formula, symmetry, functional, density of electronic states g(E) within roughly 0.4 eV on either side of the Fermi level [states/eV per atom], VRH shear modulus G [GPa], Hill Young's modulus E_H [GPa], highest Γ-point phonon frequency of the simulation cell [cm⁻¹], alloy formation enthalpy from the Pm-3m parent compounds TiRh3 and TaRh3 [meV/atom], Poisson's ratio (Hill)
cubic Rh6TiTa, #225, DFT (LDA), 0.702, 166.1, 418.9, 277.4, -4.138, 0.261